Computed values

[HSE06@PBE] H2Mg2SiO5 (No. 44), +2% equibiaxial strain in (001), other strain components zero: calculated band gap = 6.05 eV
[HSE06@PBE] Bi5AsSe4Te5 (P3m1): calculated band gap = 0.40 eV